1. Al3As6BGa2 in Pm, neutral Ga vacancy defect (VGa) (site 1 of 2), 24-atom supercell, referenced to the pure elements: DFT-HSE06 (remark: doubtful: it includes the strain energy of another functional's geometry) formation energy 2.93 eV
2. AsS2Sb2, neutral As vacancy defect (VAs) in a sheet, 30-atom supercell, referenced to the pure elements: MACE-MPA-0 (machine-learned potential) formation energy 1.06 eV
3. AlIrMo4Nb2 in Pm: DFT-HSE06 density of states within about 0.4 eV of the Fermi level 0.787 states/eV per atom
4. MgCd2ZnSe4 in P3m1: DFT-r2SCAN mean electron effective mass 0.14 electron masses
5. Al5Ni in I4/mcm, Sn at the Al position (SnAl) (10-fold site), site fraction 1/40: DFT-HSE06 substitution energy 1.15 eV
6. CoIr2Pt(110) slab in P4mm, 3.8 Å thin film: DFT-r2SCAN density of states within about 0.2 eV of the Fermi level 1.263 states/eV per atom, spin polarisation near the Fermi level 5.90 %, largest spin moment on one atom 2.092 μB
7. N2PSbTi4 in P-6m2, Se at the P position (SeP), site fraction 1/4: DFT-HSE06 density of states within about 0.4 eV of the Fermi level 0.387 states/eV per atom
8. TlZnCl3 in C2/m, neutral Cl vacancy (1-fold site), 30-atom cell: DFT (LDA) net spin moment of the cell 1 μB, largest spin moment on one atom 0.432 μB